{"compound": "orthorhombic intermetallic GdCu5In", "space_group": "Pnma, No. 62", "method": "PBE+U", "largest spin moment on one atom [μB]": 6.930}
{"compound": "monoclinic AgCoAs2O7", "space_group": "P2_1, No. 4", "method": "PBE+U", "largest spin moment on one atom [μB]": 2.690}